Calculated properties

According to r²SCAN+rVV10, the reaction HCl(g) → HCl(surface, split or whole) on pristine monoclinic HfO2(-111) slab after adding 3.1 HCl per nm² as adsorbate (1.31 nm² cell) (remark: not checked against measurements; a rebuilt layer, which a real surface needn't reach) has a coverage-averaged reaction energy, 0 → this coverage of -2.00 eV and an incremental reaction energy, averaged from 1.5 per nm² up to this coverage of -1.80 eV.

At the RPBE//r²SCAN+rVV10 level, the reaction H(g) → H(surface) on H-passivated Si(110) slab, one H per top Si atom, with 4.8 H per square nanometre adsorbed on it (1.25 nm² cell) (remark: r2SCAN+rVV10 missed its lab check on metals; a rebuilt layer, which a real surface needn't reach) shows a coverage-averaged reaction energy, 0 → this coverage of -2.16 eV.